At the r²SCAN+rVV10 level, the etch step (*Si)Si(OH)3 + H2O(g) + H2O(g) → *SiH + H2O(g) + Si(OH)4(g) (H2O breaking the last Si-Si back bond, with a second H2O as the proton's relay; once the site has reacted with 2 H2O) on (111) surface of silicon with every outermost atom terminated by a single hydrogen atom (1.15 nm² cell) shows a zero-point correction to the activation barrier (from an intermediate) of -0.03 eV, a change in zero-point energy from the separated reactants to the transition state of 0.21 eV and a ZPE correction to the coadsorption energy of both molecules before reaction of 0.20 eV. At the r²SCAN+rVV10 level, the reaction O-H* + AlMe2(OiPr) → O-AlMe2* + iPrOH (first ligand exchange) on (101) face of α-cristobalite (SiO₂) bearing 4.9 single silanols (≡Si–OH) per square nanometre (1.63 nm² cell) shows a zero-point correction to the barrier height measured from the adsorbed reactants of -0.13 eV, a ZPE(TS) − ZPE(separated reactants) of -0.08 eV, a ZPE(adsorbed pre-reaction complex) − ZPE(separated reactants) of 0.05 eV and a zero-point vibrational energy (ZPVE) correction to the energy of reaction, from separated reactants to separated products of 0.03 eV. At the r²SCAN+rVV10 level, the reaction Ge (second layer) + Si (top layer) → Ge (top layer) + Si (second layer) (direct exchange between the top two layers; the two bonded atoms swap places directly, with no adatom or vacancy to help) on H-covered Si(001)-2×1, strained by −3.0% in its plane (2.22 nm² cell) shows a ΔZPE‡ of -0.09 eV and a zero-point energy correction to the reaction energy of -0.01 eV.